Calculated properties

When triclinic Sn₂PbSi₃C₄Ge₂ (space group P1) is calculated with WC (remark: doubtful: it includes the strain energy of another functional's geometry), the alloy formation enthalpy from the Cm parent compounds Sn₃Si₃C₄Ge₂ and Pb₃Si₃C₄Ge₂ is 31.68 meV per atom.